Simulation summary

r2SCAN+rVV10 run on orthorhombic RuNiCu₂Al₄ in Amm2, neutral antisite Ni on the Ru sublattice (Ni_Ru), 32-atom supercell finished: near-Fermi-level density of states (DOS, window half-width ≈ 0.4 eV) = 0.314 states/eV per atom
optB88-vdW run on Sc4Au3Sn in R-3m, Ge substituting for Sn, 1 in 4 finished: near-Fermi-level density of states (DOS, window half-width ≈ 0.4 eV) = 0.817 states/eV per atom
GGA-PBEsol run on In8P7As in Pmmm finished: near-Fermi-level density of states (DOS, window half-width ≈ 0.4 eV) = 0.476 states/eV per atom
r²SCAN run on Ca2LaAl9 in R-3m finished: near-Fermi-level density of states (DOS, window half-width ≈ 0.4 eV) = 0.414 states/eV per atom
HSE run on hcp aluminum, substitutional Ga (Ga_Al), substitution level 1/48 finished: near-Fermi-level density of states (DOS, window half-width ≈ 0.4 eV) = 0.393 states/eV per atom
r²SCAN run on tetragonal Rh₂PdAl₃ in P4/mmm, Hg-on-Al substitution (Hg_Al) (8-fold site), 16.7% Hg doping finished: near-Fermi-level density of states (DOS, window half-width ≈ 0.4 eV) = 0.296 states/eV per atom
r²SCAN run on monoclinic Co₄Ni₅Cu in Cm finished: near-Fermi-level density of states (DOS, window half-width ≈ 0.4 eV) = 0.940 states/eV per atom, spin polarization P close to the Fermi level = -69.01 %, largest local magnetic moment (spin contribution) = 1.986 μ_B
r2SCAN-L run on tetragonal TaRh₂Ni in P4/mmm, neutral H interstitial (Hᵢ), 32-atom supercell finished: near-Fermi-level density of states (DOS, window half-width ≈ 0.4 eV) = 0.627 states/eV per atom
r²SCAN run on orthorhombic Ta₃GeN in Cmcm finished: near-Fermi-level density of states (DOS, window half-width ≈ 0.4 eV) = 0.400 states/eV per atom
optPBE-vdW run on tetragonal Pd₉CuSn₂ in P4/mmm, Al-on-Sn substitution (Al_Sn), substitution level 1/4 finished: near-Fermi-level density of states (DOS, window half-width ≈ 0.4 eV) = 0.840 states/eV per atom
HISS run on monoclinic AgAu₃Cu₂Sn₂ in Pm, neutral Sn-site vacancy (V_Sn) (8-fold site), 32-atom supercell finished: near-Fermi-level density of states (DOS, window half-width ≈ 0.4 eV) = 0.269 states/eV per atom
r²SCAN run on 2H-niobium diselenide in P6₃/mmc, Bi-on-Se substitution (Bi_Se), substitution level 1/36 (remark: doubtful: the cells may differ in a second way, such as a distortion that only some of them made, so their differences needn't come from the stated change) finished: near-Fermi-level density of states (DOS, window half-width ≈ 0.4 eV) = 0.650 states/eV per atom
rev-vdW-DF2 run on NpOI in P4/nmm (remark: doubtful) finished: near-Fermi-level density of states (DOS, window half-width ≈ 0.4 eV) = 1.797 states/eV per atom, spin polarization P close to the Fermi level = 99.91 %
r2SCAN+SOC run on Pt5SnP in P4/mmm, neutral Pt vacancy (11-fold site), 28-atom cell finished: near-Fermi-level density of states (DOS, window half-width ≈ 0.4 eV) = 0.355 states/eV per atom
HISS run on La2RhPdGe4 in Pm finished: near-Fermi-level density of states (DOS, window half-width ≈ 0.4 eV) = 0.353 states/eV per atom
r2SCAN+SOC run on hexagonal CaZnGe in P6₃/mmc, neutral Ca-site vacancy (V_Ca), 24-atom supercell finished: near-Fermi-level density of states (DOS, window half-width ≈ 0.4 eV) = 0.385 states/eV per atom
HISS run on TiMoNi2Al4 in Pmm2 finished: near-Fermi-level density of states (DOS, window half-width ≈ 0.4 eV) = 0.389 states/eV per atom
GGA-PBEsol run on AgCu2SnSe4 in I-42m, neutral Se vacancy, 32-atom cell finished: near-Fermi-level density of states (DOS, window half-width ≈ 0.4 eV) = 0.486 states/eV per atom
r²SCAN run on tetragonal ordered Ba₀.₅Ca₀.₅IrN in P4̄m2, neutral native Ir interstitial (Irᵢ), 24-atom supercell finished: near-Fermi-level density of states (DOS, window half-width ≈ 0.4 eV) = 0.293 states/eV per atom
r²SCAN run on tetragonal SrZn₁₁ in I4₁/amd, Hg-on-Zn substitution (Hg_Zn) (site 1 of 3), substitution level 1/22 finished: near-Fermi-level density of states (DOS, window half-width ≈ 0.4 eV) = 0.184 states/eV per atom
HSE12 run on tetragonal ThIrSi₃ in I4mm, neutral Th-site vacancy (V_Th), 25-atom supercell finished: near-Fermi-level density of states (DOS, window half-width ≈ 0.4 eV) = 0.252 states/eV per atom
SG4 run on Pt3In2 in P63/mmc, Hf substituting for In (site 2 of 3), 1 in 16 finished: near-Fermi-level density of states (DOS, window half-width ≈ 0.4 eV) = 0.254 states/eV per atom
SOGGA run on trigonal Hf₃Zr₃NiSb₂ in P31m finished: near-Fermi-level density of states (DOS, window half-width ≈ 0.4 eV) = 0.738 states/eV per atom
rev-vdW-DF2 run on orthorhombic La₂Ir₄GaSi₃ in C222 finished: near-Fermi-level density of states (DOS, window half-width ≈ 0.4 eV) = 0.540 states/eV per atom